Simulation summary

Calculations on CdGa4Sb4Se (R3m) with HSE06 with spin-orbit coupling yield a HSE06 single-axis weight of the spin polarisation at the bottom of the conduction band of 50 %, a CB-edge spin splitting Δc from HSE06 of 0.000 meV, a HSE06 band gap including spin-orbit coupling of 0.33 eV, a VB-edge spin splitting Δv from HSE06 of 0.000 meV, a linear-in-k spin-splitting parameter of the valence band edge from HSE06 of 0.01 eV Å and a CBM k-linear spin-splitting strength (HSE06+SOC) of 0.24 eV Å.